Computed values

DFT-LDA run on Zn2SSe (P-4m2) finished: frequency of the lowest Γ-point optical mode (negative values denote imaginary frequencies) = 81.00 1/cm
DFT (PBE) run on InGaN2 (P-4m2), -3% biaxial strain in the (001) plane, other dimensions held finished: frequency of the lowest Γ-point optical mode (negative values denote imaginary frequencies) = 139.7 1/cm
PET-OMat-S (machine-learned potential) run on B2NP (No. 156) finished: frequency of the lowest Γ-point optical mode (negative values denote imaginary frequencies) = 269.6 1/cm
DFT (PBE) run on Al2Ga2Sc3LuO12 (No. 146), +1.2% axial strain in the [0001] direction finished: frequency of the lowest Γ-point optical mode (negative values denote imaginary frequencies) = 113.9 1/cm